Within r2SCAN on HSE06 geometries, a substitutional phosphorus impurity at the silicon site neighboring a substitutional gallium impurity at the silicon site in low quartz (SiO2) (charge +1, spin 1/2, about C1 symmetry, nucleus: Ga with 4 O at 1.75 to 1.92 Å, part of the defect, 1.92 Å from the atom with the most spin) (remark: HSE06, which gave the structure, may spread the hole too far; the sign means little, as η is near 1) is found to have a quadrupole coupling eQVzz/h of ⁶⁹Ga of -41.6 MHz.
Li on Zn's site next to Li on Zn's site in InGaZnO4 [P2/m] (Ga and Zn ordered in rows, charge -1, spin 1/2, about Cs symmetry, nucleus: O with 1 Ga at 1.89 Å and 2 Li at 2.01 Å, with the most spin) was studied in DFT-HSE06, where its net p spin on the atom (in its PAW sphere) equals 0.694 electrons.